AlLi2Pd (F-43m), neutral Al vacancy (V_Al), 64-atom cell, μ_i = μ_i(pure element) | PBE (remark: doubtful: it includes the strain energy of another functional's geometry) | ΔE_f 0.98 eV
YScAl4N6 (Cm), neutral N vacancy (site 2 of 4), 36-atom cell, from the pure elements | SevenNet-0 (machine-learned potential) | ΔE_f 5.07 eV
FeSi-type AlPt, neutral Pt vacancy (V_Pt), Pt-rich environment, 32 atoms per supercell | MACE-MPA-0 (machine-learned potential) | ΔE_f 2.04 eV
YSc2InN4 (R3m), neutral N vacancy (next to 3 Sc and 3 Y), 32-atom cell, from the pure elements | PBE | ΔE_f 3.66 eV
3R graphite (C), neutral native C interstitial (C_i), 32-atom cell, μ_i = μ_i(pure element) | rev-vdW-DF2 | ΔE_f 7.13 eV
AlGaN2 (P3m1), neutral Ga antisite on the Al site (Ga_Al), referenced to the elemental phases, 36 atoms per supercell, biaxial ε_∥ = -2% in (0001) | PBEsol | ΔE_f 1.81 eV
InGaN2 (P3m1), neutral N vacancy (site 3 of 6), 36-atom cell, from the pure elements | PBEsol | ΔE_f 3.28 eV
Cl3Cs2F3Tl2 (R3m), neutral Cl vacancy (V_Cl), 30-atom cell, μ_i = μ_i(pure element) | r²SCAN (remark: doubtful: it includes the strain energy of another functional's geometry) | ΔE_f 2.14 eV